Simulation summary

[MACE-MPA-0 (machine-learned potential)] rhombohedral ordered Zn0.5Cd0.5Sc2O4 (#160) (remark: doubtful: the cell and its end members may not have kept one structure): energy of mixing ΔE_mix (reference states: CdSc2O4 and ZnSc2O4, both in space group R3m) = 31.95 meV/atom
[LAK] tetragonal AgHf2 (#139), scandium on the hafnium site, 25% Sc: D(E) averaged from about 0.4 eV below to about 0.4 eV above E_F = 0.583 states/eV per atom
[HSE06@PBE] orthorhombic GaIn2P3 (010) (#44), 18.2 Å film: electron affinity χ = 3.69 eV
[PW91] rhombohedral PbSSnTe (11-20) (#160), 6.5 Å film (remark: doubtful: it includes the strain energy of another functional's geometry): specific surface energy = 0.34 J/m2
[GGA-PBE] ilmenite-type lithium metatantalate: stiffness matrix element C44 = 12.90 GPa
[PET-OMAD-S (machine-learned potential)] tetragonal tantalum disilicide (TaSi2) (#139), (001) surface, 12.2 Å film: specific surface energy = 2.14 J/m2
[PET-OMat-S (machine-learned potential)] rhombohedral CIn2S (#160): isotropic shear modulus μ (Hill approximation) = 31.04 GPa, aggregate Young's modulus Y (VRH) = 79.84 GPa, stiffness matrix element C11 = 125.1 GPa, stiffness matrix element C12 = 44.70 GPa, stiffness matrix element C13 = 27.75 GPa, stiffness matrix element C33 = 112.4 GPa
[PET-OMAD-S (machine-learned potential)] tetragonal ordered Al0.75Ga0.25Te (#121): average volume per atom = 26.0 Å³ per atom
[GGA-PBEsol] WNbV2O8 (Pmmm): calculated bandgap energy = 0.00 eV
[BLYP] tetragonal dimanganese boride (Mn2B) (#140), (101) surface, 8.0 Å film (remark: doubtful): D(E) averaged from about 0.2 eV below to about 0.2 eV above E_F = 1.269 states/eV per atom
[Stillinger-Weber (force field)] orthorhombic CdHg2S3 (#36): compression modulus = 66 GPa
[GGA-PBEsol] ordered W0.5Mo0.5TeS, 2D sheet: VBM depth below vacuum = 5.00 eV